{"formula": "Freon 13 (CClF3)", "sg": "Cmc2_1, no. 36", "xc": "the Bethe-Salpeter equation for an X-ray absorption spectrum (on r²SCAN's bands)", "BSE absorption cross-section at the first C K-edge peak [Mb]": 6.00}
{"formula": "C2Cs2O6Sr", "sg": "R-3m, no. 166", "xc": "the Bethe-Salpeter equation for an X-ray absorption spectrum (on r²SCAN's bands)", "BSE absorption cross-section at the first C K-edge peak [Mb]": 8.70}
{"formula": "tetrafluorobenzene (C6H2F4)", "sg": "P2_1/c, no. 14", "xc": "the Bethe-Salpeter equation for an X-ray absorption spectrum (on r²SCAN's bands)", "remark": "at one of C's 6 sites", "BSE absorption cross-section at the first C K-edge peak [Mb]": 4.40}
{"formula": "6H-carborundum", "sg": "P6_3mc, no. 186", "xc": "the Bethe-Salpeter equation for an X-ray absorption spectrum (on r²SCAN's bands)", "BSE absorption cross-section at the first C K-edge peak [Mb]": 2.00}
{"formula": "K2Ca(CO3)2", "sg": "R-3m", "xc": "the Bethe-Salpeter equation for an X-ray absorption spectrum (on r²SCAN's bands)", "BSE absorption cross-section at the first C K-edge peak [Mb]": 8.80}
{"formula": "Ba2Br2CN2", "sg": "C2/m, no. 12", "xc": "the Bethe-Salpeter equation for an X-ray absorption spectrum (on r²SCAN's bands)", "BSE absorption cross-section at the first C K-edge peak [Mb]": 12.5}
{"formula": "Nd2CF2", "sg": "P-3m1", "xc": "the Bethe-Salpeter equation for an X-ray absorption spectrum (on r²SCAN's bands)", "BSE absorption cross-section at the first C K-edge peak [Mb]": 2.60}
{"formula": "rhombohedral tetraaluminium tricarbide", "xc": "the Bethe-Salpeter equation for an X-ray absorption spectrum (on r²SCAN's bands)", "remark": "at one of C's 2 sites", "BSE absorption cross-section at the first C K-edge peak [Mb]": 2.20}
{"formula": "Lu2CI2", "sg": "R-3m", "xc": "the Bethe-Salpeter equation for an X-ray absorption spectrum (on r²SCAN's bands)", "BSE absorption cross-section at the first C K-edge peak [Mb]": 0.80}